Computed values

Task: estimate the DFT (LDA) result for tetragonal SZO (I4/mcm, #140) (at 6 GPa) (remark: doubtful).
Answer: hole eff. mass (directional harmonic avg.) 0.846 m_0

Task: estimate the DFT-PBEsol result for GaY6ScN8 (P3m1, #156) (on the lattice of ScIn6GaN8).
Answer: hole eff. mass (directional harmonic avg.) 2.447 m_0 and median of the optical transition energies 5.824 eV

Task: estimate the HLE17 result for Mn2BaO8 (P-3m1, #164) (remark: doubtful).
Answer: hole eff. mass (directional harmonic avg.) 4.004 m_0

Q: What does DFT-r2SCAN give for Ge6SSe3Te2 (P3m1) (+3% biaxial strain in the (0001) plane, other dimensions held)?
A: The hole eff. mass (directional harmonic avg.) is 0.389 m_0 and the mean in-plane stress σ_∥ (positive = tensile) is 3.277 GPa.